Relaxed structures from a DFT study of a Ga vacancy near the interface of pseudomorphic Al0.5Ga0.5N on GaN(0001)

They can include metastable forms and reference structures, such as a clean host or a free molecule. Learned potentials proposed many of the starting structures, and made any amorphous part.

A periodic cell (Al40Ga119N160, net moment 3 μB), relaxed in r2SCAN:
319
Lattice="12.7344 0 0 0 11.0283 0 0 0 25.6158" pbc="T T T"
N 3.181 1.653 0.627
N 1.43 4.688 0.628
N 6.378 1.833 0.727
N 9.548 1.835 0.682
N 12.726 1.835 0.727
N 7.962 4.59 0.685
N 11.138 4.592 0.73
N 4.941 4.694 0.671
N 9.551 7.349 0.729
N 3.182 7.369 0.728
N 6.366 7.359 0.685
N 12.729 7.358 0.685
N 1.584 10.111 0.73
N 4.78 10.109 0.685
N 7.963 10.108 0.728
N 11.136 10.107 0.683
Ga 11.132 0.912 1.341
Ga 9.546 3.668 1.343
Ga 7.95 6.427 1.339
Ga 6.366 9.191 1.343
Ga 12.722 9.19 1.342
Ga 1.575 0.93 1.369
Ga 4.79 0.924 1.359
Ga 7.97 0.917 1.354
Ga 0.001 3.661 1.368
Ga 6.385 3.654 1.371
Ga 1.599 6.448 1.357
Ga 11.149 6.432 1.35
Ga 4.763 6.464 1.37
Ga 3.186 9.209 1.352
Ga 9.555 9.189 1.352
N 1.584 0.916 3.313
N 4.782 0.913 3.307
N 7.961 0.92 3.309
N 11.139 0.918 3.301
N 6.378 3.673 3.313
N 9.548 3.673 3.301
N 12.727 3.674 3.313
N 1.587 6.444 3.306
N 4.777 6.447 3.313
N 7.956 6.431 3.299
N 11.143 6.434 3.306
N 3.184 9.195 3.308
N 6.368 9.191 3.301
N 9.552 9.191 3.307
N 12.728 9.191 3.301
N 3.184 3.678 3.475
Ga 3.184 1.823 3.923
Ga 6.368 1.836 3.946
Ga 9.551 1.838 3.942
Ga 12.73 1.837 3.945
Ga 1.578 4.606 3.922
Ga 4.79 4.606 3.92
Ga 7.964 4.597 3.942
Ga 11.137 4.596 3.938
Ga 3.181 7.356 3.945
Ga 6.373 7.357 3.942
Ga 9.549 7.352 3.935
Ga 12.729 7.357 3.941
Ga 1.587 10.106 3.939
Ga 4.777 10.106 3.943
Ga 7.959 10.11 3.938
Ga 11.14 10.111 3.941
N 3.183 1.83 5.896
N 6.367 1.838 5.9
N 9.55 1.839 5.898
N 12.731 1.838 5.899
N 1.583 4.601 5.896
N 4.783 4.601 5.894
N 7.96 4.596 5.897
N 11.139 4.596 5.895
N 3.182 7.354 5.899
N 6.369 7.355 5.897
N 9.549 7.353 5.893
N 12.731 7.354 5.897
N 1.589 10.108 5.896
N 4.776 10.108 5.898
N 7.959 10.11 5.895
N 11.141 10.11 5.897
Ga 1.589 0.918 6.53
Ga 4.775 0.918 6.53
Ga 7.959 0.919 6.532
Ga 11.14 0.919 6.532
Ga 3.183 3.677 6.51
Ga 6.368 3.677 6.53
Ga 9.55 3.676 6.531
Ga 12.731 3.677 6.529
Ga 1.589 6.436 6.529
Ga 4.775 6.436 6.53
Ga 7.959 6.434 6.53
Ga 11.14 6.433 6.53
Ga 3.182 9.192 6.532
Ga 6.368 9.191 6.531
Ga 9.549 9.19 6.53
Ga 12.732 9.191 6.531
N 1.589 0.919 8.488
N 4.774 0.919 8.486
N 7.958 0.919 8.489
N 11.14 0.919 8.487
N 3.182 3.677 8.475
N 6.366 3.676 8.488
N 9.549 3.676 8.486
N 12.732 3.676 8.488
N 1.59 6.435 8.485
N 4.774 6.434 8.488
N 7.958 6.434 8.486
N 11.14 6.433 8.488
N 3.182 9.191 8.489
N 6.366 9.191 8.486
N 9.549 9.19 8.488
N 12.732 9.191 8.486
Ga 3.183 1.841 9.114
Ga 6.365 1.838 9.121
Ga 9.55 1.839 9.12
Ga 12.731 1.838 9.121
Ga 1.593 4.595 9.114
Ga 4.771 4.594 9.117
Ga 7.959 4.596 9.119
Ga 11.14 4.595 9.121
Ga -0.001 7.353 9.119
Ga 3.181 7.352 9.121
Ga 6.367 7.353 9.119
Ga 9.548 7.352 9.122
Ga 1.589 10.109 9.122
Ga 4.775 10.11 9.119
Ga 7.957 10.109 9.122
Ga 11.142 10.11 9.119
N 3.184 1.84 11.071
N 6.363 1.837 11.079
N 9.551 1.84 11.075
N 12.73 1.837 11.079
N 1.592 4.596 11.071
N 4.771 4.594 11.077
N 7.959 4.597 11.074
N 11.138 4.594 11.079
N 0 7.354 11.074
N 3.179 7.351 11.079
N 6.367 7.354 11.074
N 9.546 7.351 11.079
N 1.587 10.108 11.08
N 4.776 10.111 11.074
N 7.955 10.108 11.08
N 11.143 10.111 11.074
Ga 1.592 0.921 11.705
Ga 4.771 0.919 11.716
Ga 7.958 0.92 11.707
Ga 11.139 0.918 11.717
Ga 0 3.678 11.705
Ga 3.179 3.675 11.715
Ga 6.366 3.678 11.705
Ga 9.547 3.675 11.717
Ga 1.588 6.432 11.715
Ga 4.775 6.434 11.705
Ga 7.955 6.432 11.717
Ga 11.142 6.434 11.706
Ga 3.183 9.191 11.706
Ga 6.363 9.189 11.717
Ga 9.55 9.191 11.707
Ga 12.73 9.189 11.717
N 1.622 0.938 13.658
N 4.742 0.902 13.682
N 7.989 0.938 13.659
N 11.11 0.901 13.683
N 0.03 3.695 13.658
N 3.151 3.659 13.682
N 6.397 3.695 13.659
N 9.518 3.658 13.683
N 1.559 6.415 13.682
N 7.926 6.416 13.683
N 4.805 6.452 13.658
N 11.172 6.452 13.659
N 3.213 9.209 13.659
N 6.334 9.172 13.683
N 9.58 9.209 13.659
N 12.701 9.172 13.683
Ga -0.001 1.839 14.275
Al 3.182 1.839 14.263
Ga 6.367 1.839 14.276
Al 9.549 1.839 14.264
Al 1.59 4.596 14.263
Ga 4.775 4.596 14.275
Al 7.957 4.596 14.264
Ga 11.142 4.596 14.276
Ga 3.183 7.353 14.275
Al 6.365 7.353 14.264
Ga 9.55 7.353 14.276
Al 12.733 7.353 14.264
Ga 1.591 10.111 14.275
Al 4.774 10.11 14.263
Ga 7.958 10.11 14.276
Al 11.141 10.11 14.264
N 3.149 1.819 16.158
N 9.516 1.819 16.159
N 0.028 1.856 16.234
N 6.395 1.856 16.234
N 1.557 4.576 16.158
N 4.803 4.613 16.234
N 7.924 4.576 16.159
N 11.17 4.613 16.234
N 6.332 7.333 16.159
N 12.699 7.333 16.159
N 3.211 7.37 16.233
N 9.578 7.37 16.234
N 1.619 10.127 16.233
N 4.741 10.09 16.158
N 7.987 10.127 16.234
N 11.107 10.09 16.159
Al 1.594 0.922 16.798
Ga 4.766 0.915 16.803
Al 7.962 0.922 16.799
Ga 11.132 0.914 16.803
Al 0.002 3.679 16.798
Ga 3.174 3.672 16.802
Al 6.37 3.679 16.799
Ga 9.541 3.672 16.803
Ga 1.582 6.429 16.803
Al 4.778 6.436 16.798
Ga 7.949 6.429 16.804
Al 11.145 6.436 16.799
Al 3.186 9.193 16.797
Ga 6.357 9.186 16.803
Al 9.553 9.193 16.8
Ga 12.724 9.186 16.803
N 1.625 0.939 18.691
N 7.993 0.939 18.692
N 0.032 3.697 18.692
N 6.401 3.697 18.692
N 4.809 6.454 18.692
N 11.175 6.454 18.692
N 3.217 9.212 18.691
N 9.584 9.21 18.694
N 4.742 0.9 18.762
N 11.107 0.9 18.762
N 3.15 3.658 18.762
N 9.516 3.657 18.762
N 1.557 6.416 18.762
N 7.925 6.415 18.763
N 6.333 9.172 18.762
N 12.7 9.172 18.762
Ga 0.004 1.842 19.329
Al 3.177 1.835 19.329
Ga 6.374 1.842 19.33
Al 9.544 1.835 19.332
Al 1.585 4.593 19.329
Ga 4.782 4.6 19.33
Al 7.953 4.593 19.332
Ga 11.147 4.6 19.332
Ga 3.189 7.358 19.33
Al 6.362 7.35 19.332
Ga 9.556 7.356 19.335
Al 12.727 7.35 19.331
Ga 1.597 10.113 19.331
Al 4.769 10.106 19.331
Ga 7.965 10.114 19.334
Al 11.136 10.107 19.333
N 3.146 1.817 21.221
N 9.513 1.818 21.224
N 1.554 4.575 21.222
N 7.922 4.575 21.224
N 6.331 7.332 21.224
N 12.695 7.332 21.223
N 4.738 10.088 21.222
N 11.105 10.088 21.225
N 0.027 1.855 21.288
N 6.399 1.856 21.29
N 4.805 4.614 21.292
N 11.17 4.614 21.293
N 3.213 7.374 21.29
N 9.58 7.37 21.297
N 1.621 10.127 21.292
N 7.988 10.127 21.295
Al 1.591 0.921 21.858
Ga 4.768 0.913 21.857
Al 7.962 0.921 21.865
Ga 11.131 0.913 21.864
Al 0 3.677 21.858
Ga 3.173 3.672 21.853
Al 6.371 3.678 21.861
Ga 9.54 3.671 21.865
Ga 1.581 6.432 21.857
Al 4.777 6.439 21.861
Ga 7.947 6.428 21.866
Al 11.145 6.435 21.867
Al 3.186 9.195 21.866
Ga 6.356 9.185 21.865
Al 9.553 9.192 21.866
Ga 12.723 9.185 21.865
N 1.621 0.942 23.749
N 0.033 3.693 23.749
N 4.744 0.902 23.812
N 7.994 0.939 23.76
N 11.106 0.898 23.823
N 3.148 3.658 23.819
N 6.401 3.693 23.753
N 9.514 3.656 23.824
N 1.559 6.418 23.812
N 7.92 6.412 23.826
N 4.805 6.458 23.753
N 11.179 6.452 23.762
N 3.217 9.217 23.762
N 6.33 9.171 23.824
N 9.585 9.209 23.761
N 12.699 9.17 23.824
Ga 0.003 1.842 24.389
Al 3.179 1.844 24.376
Ga 6.37 1.841 24.389
Al 9.546 1.836 24.399
Al 1.593 4.592 24.377
Ga 4.766 4.592 24.375
Al 7.951 4.591 24.4
Ga 11.15 4.595 24.393
Al -0.001 7.349 24.401
Al 6.358 7.349 24.4
Ga 3.186 7.359 24.389
Ga 9.554 7.352 24.392
Ga 1.594 10.119 24.393
Al 4.77 10.114 24.4
Ga 7.962 10.111 24.391
Al 11.138 10.106 24.399

A periodic cell (Al40Ga119N160, charge +1, net moment 4 μB), relaxed in r2SCAN:
319
Lattice="12.7344 0 0 0 11.0283 0 0 0 25.6158" pbc="T T T"
N 3.181 1.596 0.603
N 1.379 4.718 0.602
N 4.987 4.72 0.648
N 6.377 1.834 0.723
N 9.548 1.836 0.678
N 12.728 1.836 0.722
N 7.965 4.594 0.678
N 11.136 4.597 0.721
N 3.183 7.366 0.723
N 6.37 7.359 0.678
N 9.551 7.351 0.724
N 12.726 7.358 0.677
N 1.586 10.106 0.723
N 4.779 10.105 0.678
N 7.963 10.11 0.722
N 11.136 10.107 0.677
Ga 11.127 0.91 1.338
Ga 9.546 3.666 1.34
Ga 7.956 6.43 1.338
Ga 11.143 6.437 1.349
Ga 6.373 9.192 1.341
Ga 9.555 9.19 1.349
Ga 12.716 9.192 1.34
Ga 1.552 0.909 1.372
Ga 4.814 0.903 1.362
Ga 7.975 0.915 1.351
Ga 6.411 3.647 1.373
Ga 12.704 3.651 1.372
Ga 1.592 6.479 1.361
Ga 4.772 6.49 1.373
Ga 3.187 9.208 1.351
N 1.585 0.917 3.311
N 4.782 0.914 3.304
N 7.961 0.921 3.304
N 11.14 0.919 3.296
N 6.378 3.673 3.311
N 9.549 3.673 3.296
N 12.728 3.673 3.311
N 1.589 6.445 3.304
N 4.777 6.448 3.311
N 7.957 6.431 3.296
N 11.144 6.434 3.303
N 3.185 9.194 3.305
N 6.368 9.192 3.296
N 9.552 9.192 3.303
N 12.728 9.192 3.296
N 3.185 3.679 3.558
Ga 9.552 1.838 3.945
Ga 4.823 4.624 3.949
Ga 7.971 4.599 3.947
Ga 11.131 4.599 3.943
Ga 6.379 7.361 3.947
Ga 9.55 7.354 3.938
Ga 12.723 7.361 3.946
Ga 1.585 10.1 3.944
Ga 4.78 10.1 3.948
Ga 7.962 10.11 3.94
Ga 11.139 10.112 3.943
Ga 3.185 1.787 3.953
Ga 6.373 1.835 3.954
Ga 12.726 1.835 3.953
Ga 1.547 4.624 3.952
Ga 3.182 7.359 3.954
N 3.183 1.83 5.905
N 6.367 1.838 5.901
N 9.55 1.839 5.896
N 12.732 1.838 5.9
N 1.584 4.601 5.905
N 4.783 4.601 5.904
N 7.96 4.596 5.896
N 11.14 4.596 5.894
N 3.182 7.355 5.9
N 6.368 7.354 5.896
N 9.55 7.352 5.891
N 12.732 7.354 5.896
N 1.589 10.108 5.895
N 4.776 10.109 5.897
N 7.959 10.11 5.893
N 11.141 10.111 5.895
Ga 1.584 0.915 6.542
Ga 4.781 0.915 6.543
Ga 7.961 0.917 6.538
Ga 11.139 0.918 6.538
Ga 3.183 3.678 6.532
Ga 6.374 3.674 6.542
Ga 9.55 3.676 6.537
Ga 12.726 3.675 6.542
Ga 1.589 6.442 6.542
Ga 4.776 6.442 6.542
Ga 7.96 6.435 6.536
Ga 11.139 6.434 6.536
Ga 3.182 9.194 6.54
Ga 6.37 9.192 6.537
Ga 9.549 9.19 6.534
Ga 12.73 9.192 6.537
N 1.589 0.919 8.492
N 4.775 0.919 8.49
N 7.958 0.919 8.49
N 11.141 0.919 8.487
N 3.182 3.677 8.483
N 6.366 3.676 8.492
N 9.55 3.676 8.487
N 12.732 3.676 8.491
N 1.59 6.435 8.489
N 4.774 6.435 8.492
N 7.958 6.434 8.486
N 11.141 6.433 8.488
N 3.182 9.191 8.491
N 6.366 9.191 8.487
N 9.549 9.19 8.487
N 12.733 9.191 8.487
Ga 3.183 1.84 9.125
Ga 6.366 1.837 9.13
Ga 9.55 1.839 9.126
Ga 12.73 1.837 9.129
Ga 1.592 4.596 9.125
Ga 4.773 4.595 9.128
Ga 7.96 4.597 9.126
Ga 11.139 4.596 9.129
Ga 3.181 7.353 9.13
Ga 6.369 7.354 9.126
Ga 9.548 7.352 9.127
Ga 12.732 7.354 9.126
Ga 1.588 10.108 9.13
Ga 4.776 10.109 9.127
Ga 7.957 10.109 9.128
Ga 11.141 10.11 9.125
N 3.184 1.84 11.076
N 6.363 1.837 11.082
N 9.551 1.84 11.077
N 12.73 1.837 11.082
N 1.592 4.596 11.076
N 4.771 4.594 11.081
N 7.959 4.597 11.076
N 11.138 4.594 11.082
N 0 7.354 11.076
N 3.179 7.351 11.083
N 6.368 7.354 11.076
N 9.546 7.351 11.081
N 1.587 10.108 11.083
N 4.776 10.111 11.077
N 7.955 10.108 11.082
N 11.143 10.111 11.076
Ga 1.591 0.92 11.711
Ga 4.771 0.918 11.722
Ga 7.959 0.92 11.711
Ga 11.138 0.918 11.722
Ga -0.001 3.677 11.711
Ga 3.18 3.675 11.722
Ga 6.367 3.677 11.711
Ga 9.547 3.675 11.722
Ga 1.588 6.432 11.722
Ga 4.775 6.434 11.711
Ga 7.955 6.432 11.722
Ga 11.142 6.434 11.711
Ga 3.183 9.191 11.712
Ga 6.364 9.189 11.722
Ga 9.55 9.191 11.711
Ga 12.73 9.189 11.722
N 1.622 0.938 13.662
N 4.742 0.902 13.686
N 7.988 0.938 13.662
N 11.11 0.901 13.685
N 0.03 3.695 13.662
N 3.151 3.658 13.686
N 6.397 3.695 13.662
N 9.518 3.658 13.686
N 1.559 6.415 13.686
N 7.926 6.415 13.685
N 4.805 6.452 13.662
N 11.172 6.452 13.662
N 3.213 9.209 13.663
N 6.334 9.172 13.686
N 9.58 9.209 13.661
N 12.701 9.172 13.686
Ga -0.001 1.839 14.279
Al 3.182 1.839 14.267
Ga 6.367 1.839 14.279
Al 9.549 1.838 14.266
Al 1.59 4.595 14.267
Ga 4.775 4.596 14.279
Al 7.957 4.596 14.266
Ga 11.142 4.596 14.278
Ga 3.183 7.353 14.278
Al 6.366 7.353 14.266
Ga 9.55 7.353 14.278
Al 12.733 7.352 14.266
Ga 1.591 10.11 14.278
Al 4.774 10.11 14.266
Ga 7.959 10.11 14.278
Al 11.141 10.109 14.266
N 3.149 1.819 16.163
N 9.516 1.819 16.16
N 0.027 1.856 16.238
N 6.395 1.856 16.238
N 1.557 4.576 16.163
N 4.803 4.612 16.238
N 7.924 4.576 16.161
N 11.17 4.612 16.237
N 6.332 7.333 16.162
N 12.699 7.333 16.161
N 3.211 7.369 16.237
N 9.578 7.37 16.236
N 1.619 10.127 16.236
N 4.741 10.091 16.161
N 7.987 10.126 16.236
N 11.107 10.09 16.161
Al 1.594 0.922 16.799
Ga 4.766 0.914 16.803
Al 7.962 0.921 16.798
Ga 11.132 0.914 16.802
Al 0.002 3.679 16.799
Ga 3.174 3.672 16.803
Al 6.37 3.679 16.799
Ga 9.541 3.671 16.802
Ga 1.581 6.429 16.803
Al 4.778 6.436 16.799
Ga 7.949 6.429 16.802
Al 11.144 6.436 16.798
Al 3.186 9.193 16.797
Ga 6.358 9.186 16.802
Al 9.553 9.193 16.799
Ga 12.724 9.186 16.802
N 1.625 0.939 18.695
N 7.993 0.939 18.693
N 0.032 3.697 18.695
N 6.4 3.697 18.695
N 4.809 6.453 18.695
N 11.174 6.454 18.693
N 3.216 9.211 18.691
N 9.583 9.21 18.694
N 4.741 0.9 18.765
N 11.107 0.9 18.762
N 3.149 3.658 18.767
N 9.516 3.657 18.763
N 1.557 6.415 18.765
N 7.925 6.415 18.763
N 6.334 9.172 18.763
N 12.699 9.172 18.762
Ga 0.003 1.841 19.323
Al 3.177 1.835 19.327
Ga 6.375 1.841 19.324
Al 9.544 1.835 19.328
Al 1.584 4.593 19.327
Ga 4.781 4.6 19.326
Al 7.954 4.594 19.327
Ga 11.145 4.601 19.326
Ga 3.189 7.359 19.324
Al 6.363 7.351 19.327
Ga 9.556 7.357 19.329
Al 12.725 7.351 19.326
Ga 1.596 10.111 19.325
Al 4.77 10.105 19.325
Ga 7.965 10.113 19.329
Al 11.135 10.107 19.328
N 3.146 1.818 21.228
N 9.513 1.818 21.223
N 1.554 4.575 21.228
N 7.923 4.576 21.222
N 6.332 7.332 21.222
N 12.693 7.333 21.22
N 4.739 10.086 21.22
N 11.104 10.088 21.223
N 0.025 1.854 21.287
N 6.4 1.855 21.288
N 4.804 4.613 21.299
N 11.169 4.615 21.29
N 3.213 7.374 21.288
N 9.579 7.37 21.295
N 1.62 10.125 21.29
N 7.989 10.127 21.294
Al 1.586 0.917 21.846
Ga 4.773 0.909 21.843
Ga 3.174 3.672 21.841
Al 6.375 3.675 21.85
Al 12.728 3.675 21.846
Ga 1.58 6.439 21.843
Al 4.778 6.443 21.85
Al 7.963 0.92 21.858
Ga 11.129 0.913 21.856
Ga 9.54 3.67 21.855
Ga 7.949 6.428 21.857
Al 11.143 6.436 21.858
Al 3.185 9.195 21.857
Ga 6.358 9.185 21.856
Al 9.553 9.192 21.859
Ga 12.721 9.186 21.855
N 1.616 0.938 23.741
N 0.027 3.691 23.741
N 6.405 3.691 23.747
N 4.806 6.462 23.747
N 4.747 0.897 23.805
N 7.994 0.939 23.758
N 11.106 0.898 23.82
N 3.147 3.657 23.841
N 9.514 3.655 23.82
N 1.557 6.423 23.805
N 7.921 6.412 23.822
N 11.177 6.452 23.758
N 3.217 9.216 23.758
N 6.331 9.171 23.82
N 9.585 9.209 23.758
N 12.697 9.171 23.82
Al 3.179 1.826 24.335
Al 1.577 4.6 24.335
Ga 4.781 4.6 24.34
Ga 0 1.84 24.376
Ga 6.373 1.839 24.377
Al 9.546 1.836 24.39
Al 7.955 4.593 24.388
Ga 11.143 4.597 24.378
Ga 3.186 7.36 24.376
Al 6.363 7.352 24.388
Ga 9.553 7.354 24.383
Al 12.729 7.352 24.387
Ga 1.591 10.113 24.378
Al 4.773 10.109 24.387
Ga 7.963 10.111 24.381
Al 11.136 10.107 24.39

A periodic cell (Al40Ga119N160, charge +1, net moment 2 μB), relaxed in r2SCAN:
319
Lattice="12.7344 0 0 0 11.0283 0 0 0 25.6158" pbc="T T T"
N 1.391 4.719 0.589
N 6.429 1.797 0.717
N 9.564 1.832 0.682
N 0.026 1.868 0.719
N 3.369 2.125 0.664
N 4.604 4.289 0.714
N 7.9 4.577 0.685
N 11.109 4.605 0.731
N 6.291 7.274 0.693
N 9.529 7.343 0.727
N 3.169 7.352 0.721
N 12.725 7.403 0.686
N 4.766 10.139 0.683
N 7.95 10.069 0.729
N 11.143 10.122 0.683
N 1.639 10.206 0.735
N 3.443 3.521 1.008
Ga 11.158 0.926 1.337
Ga 9.524 3.669 1.339
Ga 7.93 6.415 1.341
Ga 1.565 6.453 1.346
Ga 11.142 6.451 1.344
Ga 0.014 9.24 1.337
Ga 6.339 9.154 1.337
Ga 9.562 9.181 1.349
Ga 4.844 0.934 1.359
Ga 8.004 0.881 1.353
Ga 1.638 1.039 1.359
Ga 6.374 3.598 1.371
Ga 12.72 3.698 1.356
Ga 4.688 6.354 1.36
Ga 3.194 9.208 1.351
N 7.969 0.906 3.305
N 11.163 0.925 3.294
N 1.656 0.998 3.298
N 4.762 0.958 3.301
N 0.041 3.687 3.307
N 6.322 3.664 3.309
N 9.543 3.676 3.298
N 4.734 6.349 3.297
N 1.607 6.402 3.299
N 7.945 6.425 3.295
N 11.151 6.441 3.299
N 0.029 9.209 3.295
N 3.192 9.189 3.3
N 6.344 9.171 3.293
N 9.56 9.188 3.302
Ga 9.561 1.834 3.941
Ga 0.013 1.851 3.941
Ga 7.939 4.593 3.943
Ga 11.15 4.604 3.934
Ga 3.178 7.348 3.941
Ga 6.342 7.318 3.931
Ga 9.547 7.347 3.933
Ga 0.009 7.356 3.937
Ga 1.619 10.146 3.929
Ga 4.768 10.123 3.943
Ga 7.956 10.089 3.934
Ga 11.153 10.111 3.937
Ga 6.383 1.826 3.953
Ga 3.215 1.974 3.97
Ga 4.67 4.506 3.969
Ga 1.656 4.566 3.956
N 0.006 1.84 5.889
N 6.374 1.834 5.897
N 9.555 1.836 5.891
N 3.192 1.851 5.917
N 1.601 4.594 5.907
N 4.769 4.587 5.917
N 7.954 4.591 5.89
N 11.145 4.595 5.886
N 6.357 7.344 5.881
N 9.548 7.348 5.886
N 0.004 7.356 5.887
N 3.185 7.356 5.889
N 1.599 10.123 5.881
N 4.777 10.116 5.889
N 7.957 10.102 5.886
N 11.145 10.11 5.888
Ga 1.596 0.925 6.537
Ga 4.782 0.92 6.541
Ga 7.966 0.911 6.532
Ga 11.147 0.918 6.53
Ga 6.369 3.671 6.541
Ga 9.552 3.675 6.527
Ga 12.733 3.676 6.533
Ga 1.593 6.439 6.533
Ga 4.771 6.432 6.537
Ga 7.955 6.431 6.527
Ga 11.143 6.435 6.527
Ga 0.006 9.197 6.523
Ga 3.184 9.196 6.53
Ga 6.366 9.185 6.525
Ga 9.552 9.187 6.526
Ga 3.183 3.679 6.576
N 1.593 0.921 8.488
N 4.777 0.919 8.489
N 7.96 0.917 8.484
N 11.145 0.92 8.48
N 0 3.678 8.485
N 3.182 3.678 8.512
N 6.366 3.675 8.491
N 9.55 3.677 8.479
N 1.592 6.435 8.483
N 4.773 6.433 8.488
N 7.957 6.433 8.478
N 11.143 6.434 8.48
N 0.003 9.193 8.476
N 3.183 9.192 8.482
N 6.366 9.189 8.477
N 9.551 9.19 8.48
Ga 3.186 1.836 9.133
Ga 6.369 1.836 9.128
Ga 9.553 1.839 9.119
Ga 12.733 1.839 9.125
Ga 1.588 4.6 9.131
Ga 4.777 4.597 9.135
Ga 7.961 4.597 9.121
Ga 11.14 4.596 9.122
Ga 0 7.356 9.118
Ga 3.181 7.354 9.126
Ga 6.368 7.353 9.121
Ga 9.549 7.352 9.119
Ga 1.591 10.11 9.124
Ga 4.778 10.108 9.122
Ga 7.958 10.107 9.121
Ga 11.144 10.11 9.117
N 3.185 1.839 11.081
N 6.365 1.837 11.082
N 9.552 1.841 11.071
N 12.731 1.838 11.08
N 1.591 4.599 11.08
N 4.773 4.596 11.086
N 7.96 4.598 11.073
N 11.138 4.595 11.077
N 0 7.356 11.071
N 3.18 7.353 11.08
N 6.368 7.354 11.073
N 9.547 7.352 11.075
N 1.588 10.109 11.078
N 4.777 10.111 11.073
N 7.955 10.108 11.076
N 11.144 10.112 11.07
Ga 1.591 0.92 11.711
Ga 4.774 0.918 11.722
Ga 7.961 0.92 11.708
Ga 11.139 0.919 11.718
Ga 3.18 3.677 11.722
Ga 6.369 3.678 11.711
Ga 9.547 3.676 11.718
Ga 12.732 3.679 11.711
Ga 1.587 6.436 11.721
Ga 4.776 6.437 11.711
Ga 7.956 6.433 11.718
Ga 11.142 6.436 11.706
Ga 3.184 9.193 11.709
Ga 6.365 9.19 11.719
Ga 9.551 9.192 11.706
Ga 12.73 9.191 11.718
N 1.621 0.939 13.662
N 4.743 0.902 13.687
N 7.989 0.938 13.66
N 11.109 0.903 13.683
N 0.029 3.696 13.662
N 3.15 3.66 13.687
N 6.397 3.696 13.663
N 9.517 3.66 13.683
N 1.558 6.418 13.686
N 7.926 6.417 13.683
N 4.805 6.454 13.662
N 11.172 6.454 13.659
N 3.213 9.211 13.661
N 6.335 9.174 13.684
N 9.58 9.21 13.658
N 12.701 9.175 13.683
Al 3.182 1.84 14.266
Ga 6.368 1.84 14.278
Al 9.549 1.84 14.265
Ga 12.732 1.84 14.277
Al 1.589 4.598 14.266
Ga 4.775 4.598 14.278
Al 7.958 4.598 14.265
Ga 11.14 4.599 14.276
Ga 3.183 7.356 14.278
Al 6.366 7.355 14.266
Ga 9.55 7.356 14.276
Al 12.731 7.355 14.265
Ga 1.591 10.112 14.277
Al 4.774 10.111 14.267
Ga 7.959 10.111 14.277
Al 11.14 10.111 14.265
N 3.149 1.821 16.162
N 9.515 1.821 16.161
N 0.026 1.857 16.236
N 6.395 1.857 16.238
N 1.555 4.58 16.162
N 4.803 4.615 16.238
N 7.923 4.579 16.161
N 11.168 4.616 16.235
N 6.332 7.336 16.162
N 12.697 7.337 16.16
N 3.211 7.373 16.237
N 9.576 7.372 16.236
N 1.619 10.129 16.236
N 4.741 10.092 16.163
N 7.986 10.128 16.237
N 11.106 10.093 16.161
Al 1.593 0.924 16.797
Ga 4.766 0.916 16.802
Al 7.962 0.923 16.8
Ga 11.131 0.917 16.803
Ga 3.172 3.674 16.8
Al 6.37 3.681 16.798
Ga 9.539 3.674 16.802
Al 12.733 3.681 16.796
Ga 1.58 6.434 16.8
Al 4.777 6.439 16.798
Ga 7.948 6.431 16.804
Al 11.142 6.439 16.798
Al 3.185 9.196 16.8
Ga 6.357 9.187 16.805
Al 9.552 9.195 16.8
Ga 12.723 9.19 16.803
N 1.623 0.942 18.693
N 7.992 0.94 18.697
N 0.026 3.699 18.691
N 6.4 3.698 18.695
N 4.807 6.458 18.695
N 11.172 6.458 18.693
N 3.215 9.216 18.697
N 9.583 9.213 18.697
N 4.742 0.902 18.766
N 11.107 0.903 18.765
N 3.147 3.661 18.765
N 9.513 3.66 18.764
N 1.554 6.423 18.762
N 7.923 6.417 18.768
N 6.332 9.173 18.768
N 12.699 9.179 18.765
Ga 0.004 1.844 19.326
Al 3.176 1.836 19.322
Ga 6.374 1.843 19.326
Al 9.544 1.839 19.331
Al 1.577 4.6 19.316
Ga 4.781 4.604 19.32
Al 7.952 4.596 19.33
Ga 11.142 4.605 19.326
Ga 3.188 7.361 19.326
Al 6.359 7.352 19.333
Ga 9.553 7.359 19.333
Al 12.722 7.357 19.327
Ga 1.595 10.118 19.332
Al 4.769 10.108 19.331
Ga 7.963 10.114 19.333
Al 11.134 10.111 19.332
N 3.148 1.819 21.219
N 9.514 1.821 21.227
N 1.538 4.588 21.207
N 7.918 4.577 21.227
N 6.324 7.331 21.233
N 12.687 7.344 21.222
N 4.739 10.09 21.23
N 11.104 10.093 21.229
N 0.031 1.858 21.293
N 6.4 1.855 21.295
N 4.804 4.615 21.29
N 11.161 4.621 21.291
N 3.213 7.376 21.294
N 9.574 7.372 21.3
N 1.622 10.136 21.302
N 7.986 10.125 21.3
Ga 4.769 0.915 21.846
Ga 3.156 3.684 21.807
Al 6.369 3.676 21.849
Al 12.723 3.684 21.843
Ga 1.572 6.443 21.841
Al 1.596 0.93 21.86
Al 7.966 0.918 21.86
Ga 11.133 0.918 21.859
Ga 9.536 3.674 21.862
Al 4.771 6.435 21.856
Ga 7.945 6.429 21.863
Al 11.141 6.441 21.863
Al 3.185 9.198 21.863
Ga 6.356 9.183 21.866
Al 9.553 9.194 21.865
Ga 12.723 9.194 21.863
N 0.013 3.703 23.734
N 4.742 0.908 23.821
N 8.002 0.929 23.759
N 11.116 0.907 23.824
N 1.648 0.968 23.774
N 3.115 3.68 23.762
N 6.389 3.688 23.756
N 9.502 3.658 23.828
N 1.545 6.437 23.796
N 4.792 6.431 23.772
N 7.912 6.41 23.83
N 11.175 6.462 23.764
N 3.219 9.216 23.765
N 6.323 9.158 23.837
N 9.589 9.211 23.764
N 12.708 9.192 23.83
Al 3.204 1.892 24.322
Al 1.561 4.615 24.346
Ga 4.743 4.561 24.307
Ga 6.388 1.828 24.379
Al 9.552 1.837 24.395
Ga 0.006 1.861 24.377
Al 7.94 4.59 24.395
Ga 11.137 4.604 24.388
Al 6.345 7.331 24.402
Ga 3.169 7.357 24.378
Ga 9.547 7.354 24.388
Al 12.727 7.369 24.397
Ga 1.605 10.136 24.389
Al 4.769 10.114 24.393
Ga 7.963 10.099 24.389
Al 11.141 10.117 24.397
